thermal ALD Mo2N from Mo(CO)6 + N2H4 (in that order) on Mo/N-terminated β-Mo2N(001), doses: 10 Pa for 2 s then 100 Pa for 10 s, with 5 s purges by a mean-field microkinetic model on rev-vdW-DF2 (worse than guessing on published processes) (remark: this model missed its lab check; the model lacks some of a nitride's states, so a lack of growth may be false; growth from the precursor alone may be false; the model has no sink for the precursor's carbon, so any that stays limits growth; saturation is unsure, as dense layers rebuild the surface; no growth of Mo2N, with solid C favoured; that may be false, as this functional puts deposition too far uphill) → net Mo atom uptake per ALD cycle at 100 °C 0.00 atoms/nm², net N atom uptake per ALD cycle at 100 °C 0.00 atoms/nm², net Mo atom uptake per ALD cycle at 200 °C 0.00 atoms/nm², net N atom uptake per ALD cycle at 200 °C 0.00 atoms/nm²
cubic Cu<sub>2</sub>O (cuprous oxide) (space group Pn-3m, #224), Cl replacing O (Cl<sub>O</sub>), net spin 1 μB at charge 0 and 0 μB at charge -1, in a metastable form at charge 0 by DD-r2SCAN (remark: it has rearranged away from the named sites; one charge is never the lowest (negative U); such values missed their lab check) → vertical PL energy, conduction band electron captured by the defect at q = 0 1.19 eV, vertical photoionization energy for electron emission from charge state -1 1.59 eV, vertical emission energy for radiative hole capture at charge state -1 0.56 eV, vertical photoionisation energy for hole release from charge state 0 0.96 eV
amorphous Ga-Zn-O with Ga:Zn = 5:1, Zn atom (bonded to 5 O at 1.99 to 2.09 Å), defect-free, quenched sample 6 by LAK on r2SCAN geometries (remark: such values missed their lab check; a learned potential made the glass) → ⁶⁷Zn quadrupole coupling constant (C_Q) 17.3 MHz
a free-standing (100) film of 2 cation layers cut from antipolar orthorhombic (Pbca) Hf0.5Zr0.5O2, indexed on a 10.0 × 5.2 × 5.1 Å cell, Hf and Zr in alternate planes, bare by HSE06 on r2SCAN+rVV10 geometries (remark: not checked against measurements; it may have no barrier to the lower form; only metastable) → γ<sub>surf</sub> (mean of both faces) 1.67 J/m^2, relative energy with the bulk monoclinic (P21/c) phase set to zero 1440.6 meV per cation, size of the vacuum-level shift from one face to the other 0.00 eV
NH<sub>3</sub> adsorbate on D0₂₃-type ZrAl<sub>3</sub>(110), Al termination by optB88-vdW//rev-vdW-DF2 (remark: the same calculation in rev-vdW-DF2 missed its lab check) → adsorption energy E<sub>ads</sub> (negative = bound) -0.92 eV
layered hexagonal (held flat) AlN with Mg on 8.33% of the cation sites and Zr on 8.33% of the cation sites, clamped to the wurtzite phase's (0001) plane at -3% biaxial strain, one quasi-random Al40Mg4Zr4N48 cell by r2SCAN+rVV10 (remark: not checked against measurements) → cell length a 3.079 Å, lattice constant c 4.718 Å
H<sub>2</sub>O<sub>2</sub>* → OOH* + H* on Mo(110) already carrying 10.7 × 10¹⁴ O adatoms/cm², 1.12 nm² cell by rev-vdW-DF2 (remark: not checked against measurements; an adsorbed state may be short-lived; the layer rearranges into a lower form than its reference; a bond is so stretched that an adsorbate may be little more than its pieces; a pose with a barely broken bond is lower; includes a transfer of charge that depends on the cell, and is probably overstated; the layer has a lower arrangement that the search missed) → reaction energy with each species adsorbed separately -1.16 eV
aqueous cleavage of the Ge-Si bond of Ge(OH)2-Si on an edge of a ten-atom cage cut from silicon and capped with H, as on a (100) face, with Si elsewhere (a cluster model of SiGe) by HF2⁻, 3 further explicit waters, etchant at 1 mol/L, associative path by LC-ωPBE-D3(BJ)/SMD//B3LYP-D4 (remark: this method missed its lab check; ωB97M-V's barriers for Ge and SiGe are far above those from measured etch rates) → Gibbs energy of activation at 25 °C taken as the largest increase from the reactants or any preceding minimum 136.8 kJ/mol, log₁₀(k<sub>TST</sub>/s⁻¹) per bond (25 °C, [etchant] = 1 M) -11.2
Ta-O bond-breaking step in wet etching of Ta<sub>2</sub>O<sub>5</sub> (modeled by the TaO(OH)<sub>2</sub>-OTaO(OH)<sub>2</sub> cluster) by liquid water, 1 further explicit water, in pure water, hydrolysis by ωB97M-V/C-PCM//B3LYP-D4 (remark: this method missed its lab check; rough, as its top isn't a saddle; the metal has fewer neighbors than in many solids, so may react far more easily than its film; the metal may hold too few waters; ωB97M-V's barriers on metals are below measured ones; forms with a further bridge, which can be much lower, were left out) → Gibbs energy of activation at 25 °C taken as the largest increase from the reactants or any preceding minimum 91.3 kJ/mol, log₁₀(k<sub>TST</sub>/s⁻¹) per bond (pure H₂O, 25 °C) -3.2
N adatom on clean m-WO<sub>3</sub>(001), coverage 0.92 per nm² by r2SCAN+rVV10 (remark: at best metastable, as a reacted form is lower in r2SCAN+rVV10) → shortest interfacial N-W bond, adsorbate N to substrate W 1.98 Å, shortest interfacial N-O bond, adsorbate N to substrate O 1.29 Å
gaseous SiI(OMe)3, name: iodotrimethoxysilane by binary-encounter-Bethe (BEB) theory on Hartree-Fock orbitals with an ωB97M-V threshold (remark: this method missed its lab check) → maximum total electron-impact ionization cross section 19.7 Å²
Si(001)-2×1 with H termination, reaction CH3(g) + H* → CH4(g) (abstraction by a radical) at a surface Ge atom next to Ge, 2.36 nm² cell by transition-state theory on HSE06-D3(BJ)//r2SCAN+rVV10 with a ωB97M-V cluster correction (remark: r2SCAN+rVV10 missed its lab check on barriers) → lg(r/s⁻¹) per vacant site for reaction from the gas phase at 400 °C and 1 Torr 4.5, lg(r/s⁻¹) per vacant site for reaction from the gas phase at 600 °C and 1 Torr 4.6, lg(r/s⁻¹) per vacant site for reaction from the gas phase at 800 °C and 1 Torr 4.7, lg(r/s⁻¹) per vacant site for reaction from the gas phase at 1000 °C and 1 Torr 4.8